DFT results

Bi$_{6}$TeS$_{5}$Se$_{3}$, free-standing 2D crystal; PET-OMat-S (machine-learned potential) (remark: doubtful: the cell and its end members may not have kept one structure); energy of mixing from Bi2Te2Se and Bi2S2Se as such sheets -10.36 meV/atom